DFT results

PBE0-D3(BJ)/SMD//B3LYP-D4 run on H3PO4-aided aqueous reaction of water with the SiO2 model cluster Si(OH)3-OSiH3 that breaks the Si–O bond, 3 further explicit waters, etchant at 1 mol/L, associative path (remark: this method missed its lab check; in ωB97M-V/SMD it lies below a neighboring minimum, so is no barrier from that side) finished: G_rel of the 3rd TS (H transfer, T = 25 °C, zero at separated reactants) = 68.9 kJ/mol, Gibbs free energy of the fourth transition state (Si-O bond cleavage) relative to the separated reactants at 25 °C = 79.6 kJ/mol
r2SCAN-D4/SMD//B3LYP-D4 run on reaction of Si(NHSiH3)(NH2)2-NH2 (SiN cluster model) with liquid water to break the Si-N bond, 3 further explicit waters, in pure water, associative path (remark: this method missed its lab check; in ωB97M-V/SMD it lies below a neighboring minimum, so is no barrier from that side) finished: G_rel of the 3rd TS (H transfer, T = 25 °C, zero at separated reactants) = -14.5 kJ/mol